Computed values

isolated neutral Cu–Zr atom pair, lowest-energy electronic state found; scalar-relativistic r²SCAN; energy of the highest occupied orbital at an internuclear distance of 0.6 Å -3.65 eV; energy of the highest occupied orbital at an internuclear distance of 0.7 Å -3.94 eV; energy of the highest occupied orbital at an internuclear distance of 0.8 Å -3.87 eV; energy of the highest occupied orbital at an internuclear distance of 0.9 Å -3.95 eV; energy of the highest occupied orbital at an internuclear distance of 1 Å -4.03 eV; energy of the highest occupied orbital at an internuclear distance of 1.1 Å -4.02 eV
isolated neutral Zr–In atom pair, lowest-energy electronic state found; scalar-relativistic r²SCAN; energy of the highest occupied orbital at an internuclear distance of 0.3 Å -4.71 eV; energy of the highest occupied orbital at an internuclear distance of 0.35 Å -4.42 eV; energy of the highest occupied orbital at an internuclear distance of 0.4 Å -4.06 eV; energy of the highest occupied orbital at an internuclear distance of 0.45 Å -3.74 eV; energy of the highest occupied orbital at an internuclear distance of 0.5 Å -4.13 eV; energy of the highest occupied orbital at an internuclear distance of 0.6 Å -3.44 eV
isolated neutral F–Sr atom pair, lowest-energy electronic state found; scalar-relativistic r²SCAN; energy of the highest occupied orbital at an internuclear distance of 0.45 Å -4.55 eV; energy of the highest occupied orbital at an internuclear distance of 0.5 Å -4.29 eV; energy of the highest occupied orbital at an internuclear distance of 0.6 Å -3.29 eV; energy of the highest occupied orbital at an internuclear distance of 0.7 Å -1.86 eV; energy of the highest occupied orbital at an internuclear distance of 0.8 Å -2.42 eV; energy of the highest occupied orbital at an internuclear distance of 0.9 Å -2.42 eV
isolated neutral Na–Ag atom pair, lowest-energy electronic state found; scalar-relativistic r²SCAN; energy of the highest occupied orbital at an internuclear distance of 0.5 Å -5.49 eV; energy of the highest occupied orbital at an internuclear distance of 0.6 Å -6.31 eV; energy of the highest occupied orbital at an internuclear distance of 0.7 Å -5.00 eV; energy of the highest occupied orbital at an internuclear distance of 0.8 Å -4.30 eV; energy of the highest occupied orbital at an internuclear distance of 0.9 Å -3.75 eV; energy of the highest occupied orbital at an internuclear distance of 1 Å -3.37 eV
isolated neutral N–Cs atom pair, lowest-energy electronic state found; scalar-relativistic r²SCAN; energy of the highest occupied orbital at an internuclear distance of 1.1 Å -5.53 eV; energy of the highest occupied orbital at an internuclear distance of 1.2 Å -5.40 eV; energy of the highest occupied orbital at an internuclear distance of 1.3 Å -5.24 eV; energy of the highest occupied orbital at an internuclear distance of 1.4 Å -5.04 eV; energy of the highest occupied orbital at an internuclear distance of 1.5 Å -4.84 eV; energy of the highest occupied orbital at an internuclear distance of 1.6 Å -4.63 eV
an isolated pair of neutral Li and Ta atoms, lowest electronic state found; scalar-relativistic r²SCAN; energy of the highest occupied orbital at an internuclear distance of 0.4 Å -5.43 eV; energy of the highest occupied orbital at an internuclear distance of 0.45 Å -5.59 eV; energy of the highest occupied orbital at an internuclear distance of 0.5 Å -5.69 eV; energy of the highest occupied orbital at an internuclear distance of 0.6 Å -5.45 eV; energy of the highest occupied orbital at an internuclear distance of 0.7 Å -5.28 eV; energy of the highest occupied orbital at an internuclear distance of 0.8 Å -5.15 eV
an isolated pair of neutral Cs and Hf atoms, lowest electronic state found; scalar-relativistic r²SCAN; energy of the highest occupied orbital at an internuclear distance of 1.5 Å -3.33 eV; energy of the highest occupied orbital at an internuclear distance of 1.6 Å -3.20 eV; energy of the highest occupied orbital at an internuclear distance of 1.8 Å -3.22 eV; energy of the highest occupied orbital at an internuclear distance of 2 Å -2.87 eV; energy of the highest occupied orbital at an internuclear distance of 2.2 Å -2.72 eV; energy of the highest occupied orbital at an internuclear distance of 2.4 Å -2.65 eV
isolated neutral Co–Bi atom pair, lowest-energy electronic state found; scalar-relativistic r²SCAN; energy of the highest occupied orbital at an internuclear distance of 0.35 Å -3.70 eV; energy of the highest occupied orbital at an internuclear distance of 0.4 Å -4.32 eV; energy of the highest occupied orbital at an internuclear distance of 0.45 Å -4.23 eV; energy of the highest occupied orbital at an internuclear distance of 0.5 Å -4.07 eV; energy of the highest occupied orbital at an internuclear distance of 0.6 Å -4.72 eV; energy of the highest occupied orbital at an internuclear distance of 0.7 Å -5.73 eV